r2SCAN+rVV10 run on SnAlBa2Se5 (Cmc21, No. 36) finished: ρλ along the worst axis = 69.9 ×10⁻¹⁶ Ω m²
r2SCAN+rVV10 run on Sn2AgCaTe4 (P2/m, No. 10) finished: ρλ along the worst axis = 59.0 ×10⁻¹⁶ Ω m²
DFT (r2SCAN) run on Al3Pd2Ru (P4/mmm, No. 123) finished: ρλ along the worst axis = 28.7 ×10⁻¹⁶ Ω m²
DFT (r2SCAN) run on Zn2CuMn (P4/mmm, No. 123) finished: ρλ along the worst axis = 11.6 ×10⁻¹⁶ Ω m²
DFT (r2SCAN) run on GaPd4As (Pnma, No. 62) finished: ρλ along the worst axis = 28.3 ×10⁻¹⁶ Ω m²
DFT (r2SCAN) run on PtAgAu2Sn6 (P21/c) finished: ρλ along the worst axis = 23.9 ×10⁻¹⁶ Ω m²
r2SCAN+rVV10 run on Y6Sb2Te3S (C2/m, No. 12) finished: ρλ along the worst axis = 65.6 ×10⁻¹⁶ Ω m²
DFT (r2SCAN) run on Sr2MgIn3 (Cm) finished: ρλ along the worst axis = 49.3 ×10⁻¹⁶ Ω m²
r2SCAN+rVV10 run on ZnLa2Sb (Amm2, No. 38) finished: ρλ along the worst axis = 63.4 ×10⁻¹⁶ Ω m²
DFT (r2SCAN) run on Ga2Rh3Mg (P4/mmm, No. 123) finished: ρλ along the worst axis = 23.6 ×10⁻¹⁶ Ω m²
DFT (r2SCAN) run on PbTh2C (R-3m, No. 166) finished: ρλ along the worst axis = 44.2 ×10⁻¹⁶ Ω m²
DFT (r2SCAN) run on La2Pd5Al3 (Ibam) finished: ρλ along the worst axis = 22.3 ×10⁻¹⁶ Ω m²
DFT (r2SCAN) run on AlInZn2La (I-4m2, No. 119) finished: ρλ along the worst axis = 29.9 ×10⁻¹⁶ Ω m²
DFT (r2SCAN) run on Ti3Zn2In (P4/mmm) finished: ρλ along the worst axis = 42.8 ×10⁻¹⁶ Ω m²
DFT (r2SCAN) run on In2Cu4MgSc (P4/mmm, No. 123) finished: ρλ along the worst axis = 19.8 ×10⁻¹⁶ Ω m²
DFT (r2SCAN) run on Pd4BaB (P6/mmm, No. 191) finished: ρλ along the worst axis = 28.1 ×10⁻¹⁶ Ω m²